Computed values

Ir(211) with adsorbed PO by rev-vdW-DF2 => d_min(P–Ir), adsorbate P to surface Ir 2.37 angstrom, O–P bond distance in the adsorbate 1.50 angstrom
PF3 adsorbed on Al/Ir-terminated IrAl(110) by rev-vdW-DF2 => d_min(P–Ir), adsorbate P to surface Ir 2.17 angstrom, longest F-P bond length in the adsorbate 1.58 angstrom